Crystal, Symmetry, System, Functional, Result
La3O6Y, Cm, -, HSE06@PBE, calculated widest gap near the Fermi level 5.718 eV; calculated gap between filled and empty levels 5.718 eV
AlF5Fe, Immm, -, DFT (LDA), largest spin moment on one atom 3.613 μB
LaFeSi, P4/nmm, "neutral Fe vacancy, 24-atom cell, from the pure elements", MACE-MPA-0 (machine-learned potential), defect formation energy 1.2 eV
α-platinum dioxide, P-3m1, "two-dimensional (2D) nanosheet, 1-layer", revTPSS, electron affinity 5.2 eV
SSeSn, P2/m, "selenium-site tellurium, 1/8 substitution", PBE+D3(BJ), substitution energy 0.5 eV
AlO8Si2Ta, I-4m2, "neutral silicon vacancy (site 2 of 2), 24-site supercell", DFT (LDA), mean outward shift of the defect site's first shell of neighbours -0.291 Å; largest shift of a host atom 1.304 Å
C3NbSi2, P3m1, "carbon-site boron (site 2 of 6), B doping level: 5.56%", rSCAN, density of states within about 0.4 eV of the Fermi level 0.266 states/eV per atom
TiTaAl2, C2/m, "Pb substituting for Al (next to 4 Al, 5 Ta and 3 Ti), 1 in 18", DFT-r2SCAN, substitution energy 1.8 eV
Fe3Ga, -, "(111)-cut slab, approx. thickness 8 Å, Pt instead of the outermost Fe", DFT-PBE, density of states within about 0.2 eV of the Fermi level 0.696 states/eV per atom; spin polarisation near the Fermi level -37.64 %; largest spin moment on one atom 2.594 μB
ordered In0.4Ga0.6Sb(100) surface, Imm2, 4.4 Å thick film, DFT-PBEsol, surface energy 0.4 J/m2
ordered In0.4Ga0.6As, Imm2, -, MACE-MPA-0 (machine-learned potential), volume 26 Å³/atom
ordered BiSbSe0.5Te2.5, Pm, "two-dimensional (2D) nanosheet, 3 layers thick", DFT-HSE06, calculated band gap 0.5 eV